Calculated properties

SCAN predicts that a cadmium substitutional on aluminum (Cd_Al) (site 1 of 5) in NbWAl10 in P312 (doped with 2.5% cadmium) (remark: doubtful) has a DOS near E_F (about ±0.4 eV) of 0.320 states/eV per atom.
MEAM (force field) predicts that the (1 0 0) facet of CoPd in C2/m (t_film = 4.4 Å) has a γ_surf of 1.82 J/m².
PBE gives SnSiC2 in P3m1 a length of lattice vector a of 3.348 Å, a cell length c of 11.02 Å, a calculated density of 5.302 g/cc, a ⟨d_NN⟩ of 1.985 Å and a smallest interatomic separation of 1.860 Å.
optB86b-vdW gives HfTaS2Te2 in P2/m (remark: doubtful: it includes the strain energy of another functional's geometry) a heat of formation of -0.96 eV per atom.
PBEsol gives N substituting for O (6-fold site) in Na3In2CoO6 in C2/m (5.56% N) a total spin moment per cell of 1 Bohr magnetons and a largest atomic spin magnetic moment of 0.443 Bohr magnetons.
HSE06 predicts that a sheet of Bi2Te2S has an IP of 5.98 eV.
r2SCAN gives a (0001)-oriented slab of Ce2O3 (~12 Å thick, outermost O replaced by Se) a calculated VBM–CBM gap of 0.00 eV.
PET-MAD-S 1.6 (machine-learned potential) predicts that a neutral vacancy on the nitrogen sublattice (V_N) (site 3 of 3) in B5N3As2 in R3m (40-atom supercell, referenced to the pure elements) has an E_f of 2.26 eV.